First-principles data

We ran r2SCAN on Ti replacing W (TiW) in 2H-WS2 in P6_3/mmc, #194 (2H, expt. lattice, 0 charge state) (remark: such values missed their lab check, which had only other elements) and found that its initial-state contribution to the S 2p XPS binding-energy shift from the pristine crystal, averaged over 6 atoms 2.4 Å from the defect centre is -0.61 eV, its initial-state contribution to the W 4f XPS binding-energy shift from the pristine crystal, averaged over 6 atoms 3.2 Å from the defect centre is -0.23 eV, its initial-state S 2p core-level binding energy shift relative to the pristine crystal for an atom 3.9 Å from the defect center is -0.15 eV and its initial-state contribution to the S 2p XPS binding-energy shift from the pristine crystal, averaged over 2 atoms 4.0 Å from the defect centre is -0.15 eV.